Calculated properties

[PBE0@PBE] Pb2SSe(100) (Pmn21, no. 31), 8.6 Å film: electron affinity = 2.9 eV
[GAM] TiNiZnIn (F-43m), neutral Zn vacancy, 32-atom cell: DOS within ~0.4 eV of EF = 0.581 states/eV per atom
[r²SCAN] Fe4Sn6Y, film, in (001) orientation,, about 9 Å thick (on the ordered crystal's own axes), with Ge for the outermost Sn: DOS within ~0.2 eV of EF = 0.601 states/eV per atom, spin polarisation of the electronic states near the Fermi level = -27.97 %, maximum local spin moment = 2.519 μB
[r²SCAN] TaAuAg (P4/nmm), (110) surface, 8.1 Å film: DOS within ~0.2 eV of EF = 0.632 states/eV per atom
[PBEsol] CdCu4Yb (F-43m, no. 216), neutral cadmium vacancy, 24-atom cell, from the pure elements: formation energy E_f = 1.5 eV
[HISS] Bi4MgRh2(10-11) (R-3m, no. 166), 11.6 Å film (remark: doubtful): DOS within ~0.2 eV of EF = 0.477 states/eV per atom
[vdW-DF-C09] IrLa3Mg3Pd2(10-10) (P-62m, no. 189), 6.5 Å film: vacuum work function = 2.4 eV
[rev-vdW-DF2] Nb12Pd3In (Pmmm), neutral Pd vacancy (site 1 of 2), 32-atom cell: DOS within ~0.4 eV of EF = 1.117 states/eV per atom
[HSE06] 6H-BaFeO3 (P63/mmc) (remark: doubtful: the run may have ended in a false, metastable or unconverged electronic or spin state): E_f = -2.0 eV/atom
[r2SCAN+D3(BJ)] Ga2AsSb (P1), neutral Sb vacancy (site 1 of 2), 32-atom cell: theoretical maximum bandgap in the neighbourhood of the Fermi energy = 0.399 eV, theoretical E_LUMO − E_HOMO = 0.000 eV [expt.: undoped GaAs0.5Sb0.5 (alloy, F-43m): band gap = 0.81 eV]
[r²SCAN] Al2MoTi3 (Cmmm, no. 65): theoretical electronic band gap = 0.0 eV
[optB88-vdW] S4Se3TeZn8 (P3m1, no. 156), neutral sulfur vacancy (site 3 of 4), 48-atom cell, from the pure elements (remark: doubtful: it includes the strain energy of another functional's geometry): formation energy E_f = 4.0 eV
[PBEsol] CoNiRu2 (P-6m2, no. 187): DOS within ~0.4 eV of EF = 1.240 states/eV per atom, spin polarisation of the electronic states near the Fermi level = 6.73 %, maximum local spin moment = 0.957 μB
[mTASK] C6HfSi4Zr (Cm, no. 8): harmonic mean of the directional hole effective masses = 0.821 mₑ
[HSE06] Br4Os (Cmmm, no. 65): theoretical maximum bandgap in the neighbourhood of the Fermi energy = 1.590 eV, theoretical E_LUMO − E_HOMO = 1.590 eV, maximum local spin moment = 1.474 μB
[HISS+SOC] CuGaPt2(100) (I4/mmm, no. 139), 7.9 Å film (remark: doubtful: it includes the strain energy of another functional's geometry): surface energy = 1.9 J m-2
[r2SCAN+rVV10] La2Ni2O5 (C2/c, no. 15): maximum local spin moment = 1.591 μB
[HSE06] AlB2-type B2Mn, lutetium replacing manganese, 1 in 8: DOS within ~0.4 eV of EF = 0.138 states/eV per atom, spin polarisation of the electronic states near the Fermi level = 2.19 %, net magnetic moment of the simulation cell (spin only) = 2.586 μB, maximum local spin moment = 3.941 μB
[BEEF-vdW] GeS2(100) (Fdd2, no. 43), 9.2 Å film (remark: doubtful: it includes the strain energy of another functional's geometry): surface energy = 0.4 J m-2
[PBEsol] AgCs2CuO2 (Fmmm, no. 69): G_Hill = 9.05 GPa, VRH Young's modulus = 24.28 GPa, highest zone-center phonon frequency of the computed cell = 610.8 cm-1, alloy formation enthalpy from the I4/mmm parent compounds CsAgO and CsCuO = -6.259 meV per atom, Voigt-Reuss-Hill Poisson ratio ν_VRH = 0.341, longitudinal sound velocity vl (polycrystalline) = 2.687 km s⁻¹
[HSE06] Mg5PdZn2 (Fmmm, no. 69): DOS within ~0.4 eV of EF = 0.275 states/eV per atom
[PBEsol] GeNiZr4 (I422, no. 97): bulk modulus B = 125 GPa
[HSE12s] Mn5Nb4Zr(101) (P4/mmm, no. 123), 6.0 Å film: DOS within ~0.2 eV of EF = 0.655 states/eV per atom, spin polarisation of the electronic states near the Fermi level = -23.75 %, maximum local spin moment = 4.341 μB
[LDA] CaLaCuTe3 (P21/m), (010) surface, 4.3 Å film (remark: doubtful: it includes the strain energy of another functional's geometry): surface energy = 0.5 J m-2